DFT results

[HSE06] substitutional nitrogen (N_O) near the interface in an amorphous SiO2-on-InGaZnO4 stack, both layers amorphous, z = 3.0 Å into a-InGaZnO4 (z = 0 at interface 1), bonding neighbors: 1 Ga, 1 In, 2 Zn (remark: one site in one model; one charge is only metastable; the glass itself may hold the carrier; includes a wider rearrangement of the stack; not converged with the cell's size; an unsure charge correction; this method missed its lab check; includes rebonding): energy of the vertical +4 → +5 charge transition level measured from the valence band edge of amorphous InGaZnO4 = 0.24 eV, E_rel (q: +4 → +5, after the vertical transition) = 2.99 eV, ΔQ (+5/+4) = 19.5 amu^½ Å